When Cl_O in a-InGaZnO4 (cooling rate 270 K/ps) is calculated with DFT-r2SCAN (remark: a learned potential made the glass; not checked against measurements; the sites that gave a value needn't be typical), the site-to-site standard deviation of the oxygen vacancy filling energy (from ½Cl2, charge 0 → +1, E_F at the conduction band minimum) is 0.51 eV and the site-to-site standard deviation of the oxygen vacancy filling energy (from ½Cl2, charge +2 → +1, E_F at the conduction band minimum) is 0.93 eV.
We ran PBE0-D3(BJ)//ωB97X-D3(BJ) on the gas-phase dissociative electron attachment e⁻ + W(NtBu)(NMe2) → W(NMe2) + NtBu⁻ (remark: not checked against measurements; a ground state's spin is unsure) and found that its E_th (thermochemical, 0 K) is 5.19 eV.